First-principles data

Within r2SCAN+rVV10, the TiN/o-Hf$_{0.5}$Zr$_{0.5}$O$_2$/TiN stack in short circuit ((001)-oriented Pca2_1 film, Ti-terminated (111) electrodes) (8 cation planes thick, ordered alloy, rock-salt TiN strained to fit the film, abrupt single-domain model, polarization counted from cubic fluorite, polarized from bottom to top, with one added H atom between cation planes 2 and 3 from the bottom, one per 79 Å², neutral cell, planes counted from the interface that the polarization points away from) (remark: not checked against measurements; the defect may be spread over several sites; the film became distorted at an interface) is found to have a mean net Bader charge on the cations of cation layer 1 of 2.23 e, a mean net Bader charge on the cations of cation layer 2 of 2.65 e, a mean net Bader charge on the cations of cation layer 3 of 2.66 e, a mean net Bader charge on the cations of cation layer 4 of 2.67 e, a mean net Bader charge on the cations of cation layer 5 of 2.67 e and a mean net Bader charge on the cations of cation layer 6 of 2.63 e. Within r2SCAN+rVV10, a w-Al$_{0.86}$B$_{0.14}$N(0001) capacitor (Cu(111) electrodes, shorted, V = 0) (8 cation planes thick, ordered alloy with zigzag chains of the rarer cation, fcc Cu strained to fit the film, abrupt single-domain model, planes counted from the interface that the polarization points away from) (remark: not checked against measurements; the electrode is strained by up to 6.1%) is found to have a mean net Bader charge on the cations of cation layer 1 of 2.38 e, a mean net Bader charge on the cations of cation layer 2 of 2.38 e, a mean net Bader charge on the cations of cation layer 3 of 2.38 e, a mean net Bader charge on the cations of cation layer 4 of 2.38 e, a mean net Bader charge on the cations of cation layer 5 of 2.38 e and a mean net Bader charge on the cations of cation layer 6 of 2.38 e. Within r2SCAN+rVV10, a wurtzite Al$_{0.75}$Y$_{0.25}$N(0001) capacitor with Co(0001) electrodes under short-circuit boundary conditions (8 cation planes thick, ordered alloy with zigzag chains of the rarer cation, hcp Co strained to fit the film, abrupt single-domain model, planes counted from the interface that the polarization points away from) (remark: not checked against measurements) is found to have a mean net Bader charge on the cations of cation layer 1 of 2.27 e, a mean net Bader charge on the cations of cation layer 2 of 2.28 e, a mean net Bader charge on the cations of cation layer 3 of 2.28 e, a mean net Bader charge on the cations of cation layer 4 of 2.28 e, a mean net Bader charge on the cations of cation layer 5 of 2.28 e and a mean net Bader charge on the cations of cation layer 6 of 2.28 e. a shorted capacitor of wurtzite Al0.67Sc0.33N (0001) between Ti-ended TiN(111) electrodes (8 cation planes thick, ordered alloy with zigzag chains of the rarer cation, rock-salt TiN strained to fit the film, single domain, with 1/3 F added for each outermost cation at its top interface, polarized away from the top interface, planes counted from the interface that the polarization points away from) was studied in r2SCAN+rVV10 (remark: not checked against measurements; the electrode is strained by up to 5.6%; an interface reacted), where its mean net Bader charge on the cations of cation layer 1 equals 1.86 e, its mean net Bader charge on the cations of cation layer 2 equals 2.18 e, its mean net Bader charge on the cations of cation layer 3 equals 2.23 e, its mean net Bader charge on the cations of cation layer 4 equals 2.23 e, its mean net Bader charge on the cations of cation layer 5 equals 2.23 e and its mean net Bader charge on the cations of cation layer 6 equals 2.22 e. Within r2SCAN+rVV10, a shorted capacitor of polar (Pca21) ZrO2 (111) between Re(0001) electrodes (6 cation planes thick, hcp Re strained to fit the film, abrupt single-domain model, polarization counted from cubic fluorite, planes counted from the interface that the polarization points away from) (remark: not checked against measurements) is found to have a mean net Bader charge on the cations of cation layer 1 of 2.57 e, a mean net Bader charge on the cations of cation layer 2 of 2.68 e, a mean net Bader charge on the cations of cation layer 3 of 2.68 e, a mean net Bader charge on the cations of cation layer 4 of 2.68 e, a mean net Bader charge on the cations of cation layer 5 of 2.68 e and a mean net Bader charge on the cations of cation layer 6 of 2.46 e. Within r2SCAN+rVV10, the NbN/o-Hf$_{0.5}$Zr$_{0.5}$O$_2$/NbN stack in short circuit ((001)-oriented Pca2_1 film, Nb-terminated (111) electrodes) (8 cation planes thick, ordered alloy, rock-salt NbN strained to fit the film, abrupt single-domain model, polarization counted from cubic fluorite, polarized from bottom to top, with one O moved from the film's outermost layer into the electrode at the bottom interface, one per 79 Å², neutral cell, planes counted from the interface that the polarization points away from) (remark: not checked against measurements; an electrode reconstructed; the defect may be spread over several sites) is found to have a mean net Bader charge on the cations of cation layer 1 of 2.32 e, a mean net Bader charge on the cations of cation layer 2 of 2.67 e, a mean net Bader charge on the cations of cation layer 3 of 2.67 e, a mean net Bader charge on the cations of cation layer 4 of 2.67 e, a mean net Bader charge on the cations of cation layer 5 of 2.67 e and a mean net Bader charge on the cations of cation layer 6 of 2.66 e. a shorted capacitor of polar (Pca21) Hf0.5Zr0.5O2 (111) between Ru(0001) electrodes (6 cation planes thick, ordered alloy, hcp Ru strained to fit the film, abrupt single-domain model, polarization counted from cubic fluorite, with Pt in place of the metal of the electrode's first plane at its top interface, polarized away from the top interface, planes counted from the interface that the polarization points away from) was studied in r2SCAN+rVV10 (remark: not checked against measurements), where its mean net Bader charge on the cations of cation layer 1 equals 2.63 e, its mean net Bader charge on the cations of cation layer 2 equals 2.67 e, its mean net Bader charge on the cations of cation layer 3 equals 2.67 e, its mean net Bader charge on the cations of cation layer 4 equals 2.67 e, its mean net Bader charge on the cations of cation layer 5 equals 2.67 e and its mean net Bader charge on the cations of cation layer 6 equals 2.53 e. Within r2SCAN+rVV10, a Pca2_1 ZrO$_2$(111) ferroelectric capacitor with Ag(111) electrodes under short-circuit boundary conditions (6 cation planes thick, fcc Ag strained to fit the film, abrupt single-domain model, polarization counted from cubic fluorite, planes counted from the interface that the polarization points away from) (remark: not checked against measurements; the electrode is strained by up to 6.2%) is found to have a mean net Bader charge on the cations of cation layer 1 of 2.64 e, a mean net Bader charge on the cations of cation layer 2 of 2.69 e, a mean net Bader charge on the cations of cation layer 3 of 2.68 e, a mean net Bader charge on the cations of cation layer 4 of 2.68 e, a mean net Bader charge on the cations of cation layer 5 of 2.68 e and a mean net Bader charge on the cations of cation layer 6 of 2.60 e. Within r2SCAN+rVV10, a (001)-oriented polar orthorhombic Hf$_{0.5}$Zr$_{0.5}$O$_2$ film (space group Pca2_1) between two short-circuited CoAl(110) electrodes (8 cation planes thick, ordered alloy, CsCl-type CoAl strained to fit the film, abrupt single-domain model, polarization counted from cubic fluorite, polarized from bottom to top, with one O vacancy in the outermost layer at the top interface, one per 79 Å², neutral cell, planes counted from the interface that the polarization points away from) (remark: not checked against measurements; the electrode is strained by up to 6.9%; the defect may be spread over several sites) is found to have a mean net Bader charge on the cations of cation layer 1 of 2.54 e, a mean net Bader charge on the cations of cation layer 2 of 2.67 e, a mean net Bader charge on the cations of cation layer 3 of 2.67 e, a mean net Bader charge on the cations of cation layer 4 of 2.67 e, a mean net Bader charge on the cations of cation layer 5 of 2.67 e and a mean net Bader charge on the cations of cation layer 6 of 2.67 e. Within r2SCAN+rVV10, (001)-oriented polar orthorhombic ZrO$_2$ (space group Pca2_1) between short-circuited (110)-oriented molybdenum electrodes (10 cation planes thick, bcc Mo strained to fit the film, abrupt single-domain model, polarization counted from cubic fluorite, planes counted from the interface that the polarization points away from) (remark: not checked against measurements) is found to have a mean net Bader charge on the cations of cation layer 1 of 2.45 e, a mean net Bader charge on the cations of cation layer 2 of 2.68 e, a mean net Bader charge on the cations of cation layer 3 of 2.68 e, a mean net Bader charge on the cations of cation layer 4 of 2.68 e, a mean net Bader charge on the cations of cation layer 5 of 2.68 e and a mean net Bader charge on the cations of cation layer 6 of 2.68 e. Within r2SCAN+rVV10, a shorted capacitor of tetragonal (P4mm) PbTiO3 (001) between Pt(001) electrodes (17 cation planes thick, ending in PbO, fcc Pt strained to fit the film, abrupt single-domain model, with Ba in place of all the outermost cations at its top interface, polarized away from the top interface, planes counted from the interface that the polarization points away from) (remark: not checked against measurements) is found to have a mean net Bader charge on the cations of cation layer 1 of 1.54 e, a mean net Bader charge on the cations of cation layer 2 of 2.25 e, a mean net Bader charge on the cations of cation layer 3 of 1.43 e, a mean net Bader charge on the cations of cation layer 4 of 2.29 e, a mean net Bader charge on the cations of cation layer 5 of 1.43 e and a mean net Bader charge on the cations of cation layer 6 of 2.29 e. Within r2SCAN+rVV10, a shorted capacitor of wurtzite Al0.67Sc0.33N (0001) between Pt(111) electrodes (8 cation planes thick, ordered alloy with zigzag chains of the rarer cation, fcc Pt strained to fit the film, abrupt single-domain model, with Ta in place of the metal of the electrode's first plane at its top interface, polarized toward the top interface, planes counted from the interface that the polarization points away from) (remark: not checked against measurements; an electrode reconstructed) is found to have a mean net Bader charge on the cations of cation layer 1 of 2.23 e, a mean net Bader charge on the cations of cation layer 2 of 2.23 e, a mean net Bader charge on the cations of cation layer 3 of 2.23 e, a mean net Bader charge on the cations of cation layer 4 of 2.23 e, a mean net Bader charge on the cations of cation layer 5 of 2.23 e and a mean net Bader charge on the cations of cation layer 6 of 2.23 e. Within r2SCAN+rVV10, the RuO$_2$/o-HfO$_2$/RuO$_2$ stack in short circuit ((001)-oriented Pca2_1 film, O-terminated (100) electrodes) (8 cation planes thick, rutile RuO2 strained to fit the film, abrupt single-domain model, polarization counted from cubic fluorite, polarized from bottom to top, with one O moved from the film's outermost layer into the electrode at the bottom interface, one per 79 Å², neutral cell, planes counted from the interface that the polarization points away from) (remark: not checked against measurements; an electrode reconstructed) is found to have a mean net Bader charge on the cations of cation layer 1 of 2.63 e, a mean net Bader charge on the cations of cation layer 2 of 2.66 e, a mean net Bader charge on the cations of cation layer 3 of 2.66 e, a mean net Bader charge on the cations of cation layer 4 of 2.66 e, a mean net Bader charge on the cations of cation layer 5 of 2.66 e and a mean net Bader charge on the cations of cation layer 6 of 2.65 e. a shorted capacitor of polar (Pca21) Hf0.5Zr0.5O2 (001) between Si-ended CoSi2(001) electrodes (8 cation planes thick, ordered alloy, fluorite-type CoSi2 strained to fit the film, abrupt single-domain model, polarization counted from cubic fluorite, with 1/2 O removed and 1/2 F added for each outermost cation at its top interface, polarized away from the top interface, planes counted from the interface that the polarization points away from) was studied in r2SCAN+rVV10 (remark: not checked against measurements; the electrode is strained by up to 5.1%), where its mean net Bader charge on the cations of cation layer 1 equals 2.52 e, its mean net Bader charge on the cations of cation layer 2 equals 2.67 e, its mean net Bader charge on the cations of cation layer 3 equals 2.67 e, its mean net Bader charge on the cations of cation layer 4 equals 2.67 e, its mean net Bader charge on the cations of cation layer 5 equals 2.67 e and its mean net Bader charge on the cations of cation layer 6 equals 2.67 e.